NaLaTi2O6 (R3), neutral Ti vacancy (site 1 of 2), 40-atom cell by PBE0 -> calculated maximum bandgap in the neighbourhood of the Fermi energy 1.865 eV, calculated E_gap (HOMO-LUMO) 0.000 eV, total spin moment m_s of the cell 4 μ_B, highest spin moment of any atom 0.869 μ_B
rhombohedral IrCo₃Ni (R3m), (112̄0)-oriented surface, 5.1 Å thick film by DFT (LDA) (remark: doubtful: it includes the strain energy of another functional's geometry) -> surface energy γ 3.34 J/m2
hexagonal MgAg₆Bi (P6̄m2), neutral silver vacancy (site 1 of 2), 24-atom simulation cell, with respect to the elemental phases by TM (remark: doubtful: it includes the strain energy of another functional's geometry) -> ΔE_f 0.81 eV
triclinic Sr₂CrN₃ (P1̄), (001)-oriented surface, 18.1 Å thick film by DFT (r2SCAN) -> electron affinity (EA) 2.22 eV
zinc-blende CdSe (F-43m), Ru substituting for Cd, 1 in 16 by hybrid DFT (HSE06) (remark: doubtful) -> calculated maximum bandgap in the neighbourhood of the Fermi energy 0.310 eV, calculated E_gap (HOMO-LUMO) 0.310 eV; vs expt.: undoped CdSe (zincblende, F-43m): band gap = 1.7 eV (300 K)
hexagonal WRh₃ (P6₃/mmc), (101̄1)-oriented surface, 6.4 Å thick film by hybrid DFT (HSE06) -> work function 4.63 eV
SrZn5 (P6/mmm), Pd substituting for Zn (6-fold site), 1 in 30 by DFT (PBEsol) -> substitutional energy -0.78 eV
BaScAu (P4/nmm) by DFT (PBEsol) -> near-Fermi-level density of states (DOS, window half-width ≈ 0.4 eV) 1.250 states/eV per atom